{"formula": "monoclinic ScGaAl₂N₄", "sg": "P2/m", "xc": "mBJ", "hole effective mass mh* harmonically averaged over directions [m0]": 0.656}
{"formula": "monoclinic La₈SeO₃", "sg": "Cm", "xc": "r²SCAN", "average distance between O and its 6 nearest neighbours [Å]": 2.606, "average distance between Se and its 6 nearest neighbours [Å]": 2.933}
{"formula": "cubic Co₂AlSi", "sg": "Fm3̄m", "case": "+1.6% biaxial (110) strain at constant perpendicular cell length", "xc": "r²SCAN", "electronic density of states near the Fermi level (within about 0.2 eV) [states/eV per atom]": 0.260, "mean Fermi speed [10⁵ m/s]": 7.074, "spin polarization near the Fermi level [%]": 51.10, "highest spin magnetic moment among all atomic sites [μB]": 0.760, "total energy per atom referenced to zero strain [meV/atom]": 8.564, "⟨σ∥⟩ (tension positive) [GPa]": 7.619}
{"formula": "In6Al2O", "sg": "Fm-3m", "xc": "vdW-DF-cx", "electronic density of states near the Fermi level (within about 0.2 eV) [states/eV per atom]": 0.467}
{"formula": "NaCuGaBO4", "sg": "I-4", "xc": "GGA-PBEsol", "G_Hill [GPa]": 46.67, "aggregate Young's modulus Y (VRH) [GPa]": 125.4, "elastic stiffness coefficient c11 [GPa]": 234.7, "elastic stiffness coefficient c12 [GPa]": 94.83, "elastic stiffness coefficient c13 [GPa]": 123.7}
{"formula": "trigonal LaGeTaO₆", "sg": "P3̄1c", "xc": "r²SCAN", "remark": "doubtful", "hole effective mass mh* harmonically averaged over directions [m0]": 4.041}
{"formula": "monoclinic Sc₂AlN₃", "sg": "P2/m", "xc": "r²SCAN", "transverse sound velocity vt of the polycrystalline aggregate [km s⁻¹]": 6.350, "θD from elastic constants [K]": 952.8}
{"formula": "ZnLaLuSiO6", "sg": "R3", "xc": "SevenNet-0 (machine-learned potential)", "B0 [GPa]": 160}